{"formula": "Au1 B1 O2", "sg": "P2_1/c, no. 14", "case": "no spin", "xc": "r2SCAN+rVV10", "V/N [Å³ per atom]": 13}
{"formula": "TiNbSn2", "sg": "Pmm2", "xc": "r2SCAN", "V/N [Å³ per atom]": 20}
{"formula": "Ni1 Sc2 Se5", "sg": "C2/m, no. 12", "xc": "r2SCAN+rVV10", "formation enthalpy [eV atom⁻¹]": -1.2}
{"formula": "gamma-tin difluoride", "xc": "r2SCAN+rVV10", "magnetic moment [μB/atom]": 0.0}